Within rev-vdW-DF2, the reaction Al(C2H5)(Cp)* → Al(Cp)* + C2H5* on Al-terminated θ-CuAl2(001) (remark: the path may not begin at the reactant's pose) is found to have a Al-C distance in the transition state (breaking bond) of 2.61 Å, a magnitude of the transition state's imaginary frequency (rigid slab) of 21 cm-1 and a zero-point correction to the forward barrier of -0.01 eV.